DFT results

amorphous SiO2 with 4.1×10¹⁴ OH/cm², reaction O-H* + HfCp(NMe2)3 → O-Hf(C5H5)(NMe2)2* + HNMe2 (HfCp(NMe2)3 = (cyclopentadienyl)tris(dimethylamido)hafnium) at a full inhibitor layer of (dimethylamino)trimethylsilane (bound by SiMe3(NMe2) + H* → SiC3H9* + C2H7N; 2.8 per nm²), simulation cell cross-section 1.45 nm²; optB88-vdW//r2SCAN+rVV10 (remark: not checked against measurements; one patch of a glass that a learned potential made; the slab has a lower form); reaction energy (from the separated reactants to the separated products) 0.47 eV
conversion of adsorbed CH3NC(CH3)NC and adsorbed oxygen into adsorbed CH2NC(CH3)NC and adsorbed OH on Ru(10-15); rev-vdW-DF2 (remark: not checked against measurements); reaction energy (each species adsorbed separately) -0.01 eV
CH3N(CH)CH* dissociation into CH3NCH* and CH* on Mo(110); r2SCAN+rVV10//rev-vdW-DF2 (remark: not checked against measurements); reaction energy (each species adsorbed separately) -1.81 eV
hydroxylated α-Al2O3(0001), with 15.3 bridging OH per nm², reaction O-H* + O-Mg(C5H5)* → (O)2Mg* + CpH (later ligand exchange; following O-H* + MgCp2 → O-Mg(C5H5)* + CpH; the grafted Mg is bonded to one O and two OH of the surface), 1.37 nm² cell; rev-vdW-DF2//r2SCAN+rVV10 (remark: not checked against measurements); reaction energy (to the separated products) 1.45 eV; reaction energy (to the adsorbed products, before desorption) 0.66 eV; desorption energy of the gaseous product 0.80 eV